First-principles data

GGA-PBE run on Na₃LiCl₄ (#215) finished: density = 1.625 g/cm^3, avg. NN distance r_NN = 2.528 Å, a-axis lattice constant = 6.059 Å, average nearest-neighbor distance around Cl (CN = 4) = 2.628 Å
GGA-PBEsol run on Zn8SeS3Te4 (I-4m2) finished: density = 5.270 g/cm^3, avg. NN distance r_NN = 2.430 Å, a-axis lattice constant = 8.151 Å, c lattice constant = 11.46 Å, average nearest-neighbor distance around Se (CN = 4) = 2.465 Å, average nearest-neighbor distance around S (CN = 4) = 2.380 Å
GGA-PBEsol run on Al₈C₄SO₃ (#160) (remark: doubtful) finished: density = 2.744 g/cm^3, c lattice constant = 16.89 Å, average nearest-neighbor distance around O (CN = 4) = 2.136 Å, average nearest-neighbor distance around S (CN = 4) = 2.295 Å
GGA-PBEsol run on In₂AlGaSb₄ (#111) finished: density = 5.330 g/cm^3, avg. NN distance r_NN = 2.708 Å, average nearest-neighbor distance around Al (CN = 4) = 2.687 Å, average nearest-neighbor distance around Ga (CN = 4) = 2.674 Å
GGA-PBEsol run on La₄MnFeCo₂Si₄ (#121) finished: density = 6.473 g/cm^3, avg. NN distance r_NN = 2.538 Å, a-axis lattice constant = 5.695 Å, c lattice constant = 14.18 Å, average nearest-neighbor distance around Mn (CN = 4) = 2.315 Å, average nearest-neighbor distance around Fe (CN = 4) = 2.307 Å
GGA-PBEsol run on InGaBAl3P6 (Cm) finished: density = 3.286 g/cm^3, avg. NN distance r_NN = 2.247 Å, a-axis lattice constant = 14.23 Å, unit-cell edge length b = 3.775 Å, c lattice constant = 9.018 Å, angle β between the conventional lattice vectors a and c = 105.5 degrees
GGA-PBEsol run on CaSn₃Ta₄O₁₄ (#166) finished: density = 7.580 g/cm^3, avg. NN distance r_NN = 2.064 Å, a-axis lattice constant = 7.453 Å, c lattice constant = 18.36 Å, average nearest-neighbor distance around Ca (CN = 2) = 2.237 Å, average nearest-neighbor distance around Sn (CN = 2) = 2.304 Å
GGA-PBE run on SrMgAlTaO₆ (#216) finished: density = 5.930 g/cm^3, avg. NN distance r_NN = 2.073 Å, a-axis lattice constant = 7.752 Å, average nearest-neighbor distance around Sr (CN = 12) = 2.741 Å, average nearest-neighbor distance around Mg (CN = 12) = 2.741 Å
r²SCAN run on SnSiGe₂O₈ (#5) finished: density = 3.834 g/cm^3, avg. NN distance r_NN = 1.710 Å, a-axis lattice constant = 7.058 Å, unit-cell edge length b = 7.024 Å, c lattice constant = 7.340 Å, angle β between the conventional lattice vectors a and c = 90.14 degrees
GGA-PBE run on Ca₃ZnO₄ (#215) finished: density = 3.152 g/cm^3, avg. NN distance r_NN = 2.134 Å, a-axis lattice constant = 5.085 Å, average nearest-neighbor distance around Ca (CN = 4) = 2.252 Å
GGA-PBE run on In₂AsN (#115) finished: density = 5.982 g/cm^3, avg. NN distance r_NN = 2.360 Å, average nearest-neighbor distance around As (CN = 4) = 2.604 Å, average nearest-neighbor distance around N (CN = 4) = 2.278 Å
GGA-PBEsol run on SnSi (Cmc21) finished: density = 4.528 g/cm^3, avg. NN distance r_NN = 2.592 Å, average nearest-neighbor distance around Si (CN = 4) = 2.595 Å, average nearest-neighbor distance around Sn (CN = 4) = 2.595 Å